DFT results

PbAu2Cl8 in I422; PBEsol, with HSE06's band energies; μ_h ⊥ c (tetragonal, trigonal or hexagonal): 2 cm²/(V s); acoustic scattering fraction of the p-type resistivity ρ_ac/ρ (nearest 5%): 0.0 %